r²SCAN predicts that rhombohedral Si4N5 in R-3, No. 148 has a formation energy of -1.14 eV/atom.
HSE predicts that Rb2Zn2O3 in P21/c has a formation energy of -1.31 eV/atom.
r2SCAN+rVV10 predicts that orthorhombic Cs4PdTe2Cl2 in Cmmm, No. 65 has a formation energy of -1.56 eV/atom.
r2SCANh predicts that triclinic OsW7Sb16O48 in P1, No. 1 has a formation energy of -1.72 eV/atom.